Simulation summary

Pt (Fm-3m), in shear on (110) along [1-10], other stresses relaxed by r2SCAN (remark: a lower, probably false magnetic state was set aside; past the first instability in r2SCAN) -> energy increase ΔE relative to the unsheared crystal at 7% shear strain 9.2 meV/atom, energy increase ΔE relative to the unsheared crystal at 10.5% shear strain 18.4 meV/atom, energy increase ΔE relative to the unsheared crystal at 14% shear strain 28.7 meV/atom, energy increase ΔE relative to the unsheared crystal at 17.5% shear strain 40.5 meV/atom, energy increase ΔE relative to the unsheared crystal at 19.2% shear strain 47.2 meV/atom, energy increase ΔE relative to the unsheared crystal at 20.1% shear strain 50.7 meV/atom
ruthenium (Ru) (P6<sub>3</sub>/mmc), ordered Sb-for-Ru substitution (1 per 16 Ru sites), electrically neutral P-6m2 cell of Ru<sub>15</sub>Sb, tensile test along [0001], fully relaxed apart from the imposed strain by r2SCAN (remark: run without spin, though a magnetic state lies lower at the highest stress) -> E<sub>strain</sub> at tensile strain ε = 1% 2.0 meV/atom, E<sub>strain</sub> at tensile strain ε = 2.5% 12.5 meV/atom, E<sub>strain</sub> at tensile strain ε = 5% 47.5 meV/atom, E<sub>strain</sub> at tensile strain ε = 7.5% 100.1 meV/atom, E<sub>strain</sub> at tensile strain ε = 8.8% 131.4 meV/atom, E<sub>strain</sub> at tensile strain ε = 10% 165.1 meV/atom
germanium (Ge) (Fd-3m), ordered P-for-Ge substitution (1 per 16 Ge sites), electrically neutral R3m cell of Ge<sub>15</sub>P, tensile test along [111], fully relaxed apart from the imposed strain by r2SCAN -> E<sub>strain</sub> at tensile strain ε = 1% 0.7 meV/atom, E<sub>strain</sub> at tensile strain ε = 2.5% 4.5 meV/atom, E<sub>strain</sub> at tensile strain ε = 5% 18.2 meV/atom, E<sub>strain</sub> at tensile strain ε = 7.5% 40.4 meV/atom, E<sub>strain</sub> at tensile strain ε = 10% 69.9 meV/atom, E<sub>strain</sub> at tensile strain ε = 12.5% 105.6 meV/atom
indium arsenide (InAs) (F-43m), under equibiaxial tensile strain in the (111) plane, relaxed along the normal by r2SCAN -> strain energy at 24% biaxial strain 690.7 meV/atom, strain energy at 26% biaxial strain 769.2 meV/atom